DFT results

optB88-vdW predicts that a neutral Ti vacancy (site 2 of 4) in Ti7NbN8 in C2/m (32-atom cell, from the pure elements) (remark: doubtful: it includes the strain energy of another functional's geometry) has a defect formation energy of 3.35 eV.